Calculated properties

With r2SCAN+U, we obtain for a (001) slab of Ba2 Mo1 O6 Y1 (space group P-1) (terminated by YMoO4 over O, from the bulk band edges) an ionisation energy of 4.02 eV.
Calculations on a (211) slab of O4 Pt1 Sn1 (space group I4_1md) (terminated by O over Pt, O, O and Sn, from the bulk band edges) with r2SCAN yield an ionisation energy of 6.80 eV.
With HSE06, we obtain for the (10-10) surface of Al7S10 (space group R32) (ending in S (out of Al3S) over half a plane of S, Al (out of AlS), AlS2, S, S (out of AlS), half a plane of S, 3 Al (out of Al3S) and S, from the bulk band edges) an ionisation energy of 7.10 eV.
With r2SCAN+rVV10, we obtain for a (010) slab of P1 S1 Se3 Y1 (space group P-1) (terminated by Se over Se and PSe, from the bulk band edges) an ionisation energy of 6.25 eV.
With r2SCAN, we obtain for a (001) slab of N2 Sr1 V1 (space group P2_1/c) (terminated by Sr over N, from the bulk band edges) an ionisation energy of 2.63 eV.
Calculations on the (10-11) surface of Sr3(AsO4)2 (space group R-3m) (ending in half a plane of Sr over Sr and O, from the bulk band edges) with r2SCAN yield an ionisation energy of 5.25 eV.
With r2SCAN+rVV10, we obtain for a (110) slab of Ag2 Al2 Se1 Te3 (space group C2) (terminated by Ag over Te, from the bulk band edges) an ionisation energy of 5.38 eV.
With r2SCAN, we obtain for the (10-2) surface of BaGaSbO5 (space group C2/c) (ending in 2 O over BaGaSbO, from the bulk band edges) an ionisation energy of 6.12 eV.
With HSE06, we obtain for a (105) slab of Ag3 Ga2 In1 Se6 (space group I-4) (terminated by Se over Ga and Se, from the bulk band edges) an ionisation energy of 6.02 eV.
With r2SCAN, we obtain for a (11-2) slab of alpha-zinc orthophosphate (terminated by Zn over ZnO2, from the bulk band edges) an ionisation energy of 7.72 eV.
With r2SCAN+rVV10, we obtain for the (101) surface of RbPrTe4 (space group P4/nbm) (ending in Te over Te, from the bulk band edges) (remark: 4f levels left out) an ionisation energy of 4.21 eV.
Calculations on the (010) surface of KTlBr4 (space group Pnna) (ending in half a plane of K over Br, from the bulk band edges) with HSE06 yield an ionisation energy of 6.78 eV.
Calculations on a (010) slab of Cl7 K1 Mo2 O2 (space group C2/c) (terminated by KCl3 over 2 Cl and O2Cl2, from the bulk band edges) with HSE06 yield an ionisation energy of 7.07 eV.
With HSE06, we obtain for a (110) slab of Cd1 Cu2 S1 Sn1 Te3 (space group Cm) (terminated by half a layer of Cd over Te, from the bulk band edges) an ionisation energy of 5.19 eV.
With HSE06, we obtain for a (001) slab of Cu2 O5 S2 Sc2 Sr3 (space group I4/mmm) (terminated by half a layer of Cu over S, from the bulk band edges) an ionisation energy of 5.62 eV.
With HSE06, we obtain for a (001) slab of Be1 Hg3 S4 (space group I-42m) (terminated by half a layer of Hg over 2 S, from the bulk band edges) an ionisation energy of 5.95 eV.